Computed values

When Ni4Ga3Ge (R3) is calculated with phonons alone in PBEsol, at 300 K, the electron mean free path at 300 K is 14.4 nm.